## AlCu (P21/m), (010) surface, 8.0 Å film
MS-PBEl results
calculated band-gap energy: 0.0 eV
measured: bulk AlCu (C2/m): band gap = 0 eV (metallic, no gap)